Simulation summary

HSE06 on r2SCAN+rVV10 geometries run on substrate-free Hf0.5Zr0.5O2 film with a thickness of 6 cation layers, cut parallel to the (011) plane of the polar Pca21 crystal, polar direction c, Hf/Zr/Hf/Zr plane sequence, 1×2 slab cell, O²⁻ addition (positive face) and removal (negative face), 1 of each per 75 Å² cell (remark: not checked against measurements; the bare film is only metastable) finished: energy change ΔE on adding charges to the faces of the bare film, per pair (negative if exothermic) = -2.081 eV, ionisation potential shift relative to the clean slab (measured from the bulk valence band maximum, averaged over the two faces) = -0.67 eV
r2SCAN+rVV10 run on a free-standing (011) film of 12 cation layers cut from polar orthorhombic (Pca21) ZrO2, polar axis c, 1×2 cell, with 1 × (O²⁻ added on the positive face and O²⁻ taken off on the negative face) per 76 Å² cell (remark: not checked against measurements; the bare film is only metastable) finished: energy change ΔE on adding charges to the faces of the bare film, per pair (negative if exothermic) = -3.420 eV, ionisation potential shift relative to the clean slab (measured from the bulk valence band maximum, averaged over the two faces) = -0.16 eV
r2SCAN+rVV10 run on substrate-free HfO2 film with a thickness of 12 cation layers, cut parallel to the (011) plane of the polar Pca21 crystal, P ∥ c, F⁻(ads) on the P+ face and substitutional F_O on the P− face, 1 of each per 37 Å² cell (remark: not checked against measurements; the bare film is only metastable) finished: energy of reaction of HF with the clean slab to give surface charges and H2O, per charge pair (negative if downhill) = -4.865 eV, ionisation potential shift relative to the clean slab (measured from the bulk valence band maximum, averaged over the two faces) = 1.25 eV
r2SCAN on r2SCAN+rVV10 geometries run on unsupported (001) nanosheet of 6 cation layers taken from the θ polymorph of Al2O3 (C2/m), planes indexed in a 11.8 × 2.9 × 5.6 Å lattice, (2×1) surface mesh, loading of 1 H2O/34 Å² on each face (remark: the same calculation in r2SCAN+rVV10 missed its lab check) finished: mean H2O uptake energy per molecule, relative to the adsorbate-free film (negative if downhill) = -2.652 eV